Within PBEsol+D3(BJ), MgZnIn$_4$O$_8$ in F-43m is found to have a calculated energy gap of 1.56 eV. Within GLLB-SC, Ga$_2$B$_3$N$_3$P$_2$ in Cm (at 10 GPa) is found to have a directionally averaged hole effective mass (harmonic mean) of 0.390 mₑ. Within DFT-PBE, Ge$_3$Sn in P-4m2 (-2.4% strain applied along the [110] axis) is found to have an average DOS within approximately ±0.2 eV of the Fermi level of 0.064 states/eV per atom, an E(ε) − E(0) of 3.251 meV/atom and a σ$_{uniaxial}$ (tensile > 0) of -1.525 GPa. Within DFT-PBEsol, Cs6ZnSnSe6 in Cm is found to have a ρ of 4.365 g/cm^3, a mean nearest-neighbour distance of 2.903 Å, a lattice parameter a of 9.516 Å, a b lattice parameter of 14.16 Å, a cell parameter along the c axis of 8.454 Å and a lattice angle β of the conventional cell of 103.7 °. Al$_2$SbAs in P-4m2 (in the Ga$_2$SbAs lattice) was studied in DFT-r2SCAN, where its incompressibility equals 68 GPa. In experiments on unstrained Ta5Si3 (I4/mcm), the band gap is 0 eV (metallic, no gap). α-Ta5Si3 in I4/mcm (+1.6% biaxial strain in the (001) plane, other dimensions held) was studied in DFT-r2SCAN, where its calculated energy gap equals 0.00 eV. Within DFT-r2SCAN, Co$_4$NiGe in P-6m2 (at 5 GPa) is found to have a cell volume per atom of 11.0 Å3/atom. In experiments on unstrained Ta2O5 (phase not stated), the band gap is 4.2 eV (300 K). Ta$_2$O$_5$ in Cmmm (+3% strain applied along the [100] axis) was studied in GW (G₀W₀@PBE), where its calculated energy gap equals 3.20 eV. Mg3SeTe2 in Imm2 (+1.5% uniaxial strain along [100]) was studied in DFT (LDA), where its E(ε) − E(0) equals 0.718 meV/atom and its σ$_{uniaxial}$ (tensile > 0) equals 0.591 GPa. Fe$_3$Pt$_2$ in P4/mmm was studied in WC, where its calculated energy gap equals 0.00 eV. As measured, Ti (P63/mmc) has a shear modulus of 43.8 GPa (293 K). As measured, Ti (α (hcp), P63/mmc) has a Young's modulus of 107 GPa (298 K). Within DFT-PBE, Ti in Fm-3m is found to have an average DOS within approximately ±0.2 eV of the Fermi level of 1.725 states/eV per atom, a mean magnitude of the group velocity on the Fermi surface of 3.371 10⁵ m/s, an isotropic shear modulus μ (Hill approximation) of 37.47 GPa, a VRH Young's modulus of 100.8 GPa, an elastic stiffness constant C$_{11}$ of 133.4 GPa and an elastic stiffness constant C$_{12}$ of 95.30 GPa. Within DFT-PBEsol, tetragonal PbTiO3 in P4mm (+1.5% uniaxial strain along [110]) is found to have a calculated smallest valence-to-conduction band gap at the same k-point of 2.847 eV.